BLYP predicts that AlC [P6₃/mmc, No. 194] has a density of electronic states g(E) within roughly 0.2 eV on either side of the Fermi level of 0.572 states/eV per atom and a Fermi-surface average of v_F of 4.912 10⁵ m/s.
WC predicts that MnPtO₂ [P4/mmm, No. 123] has a density of electronic states g(E) within roughly 0.4 eV on either side of the Fermi level of 0.386 states/eV per atom and a largest atomic spin magnetic moment of 4.348 μ_B.
PET-OMAD-S (machine-learned potential) gives Al₃Ga₅P₃As₅ [P3m1, No. 156] an elastic stiffness constant C44 of 31.39 GPa.
r2SCAN meta-GGA predicts that ZrGeSi₂O₈ [P3m1, No. 156] has a lattice parameter a of 5.469 Å, a unit-cell parameter c of 9.582 Å, a mass per unit volume of 2.328 g cm⁻³ and a mean nearest-neighbor separation of 1.673 Å.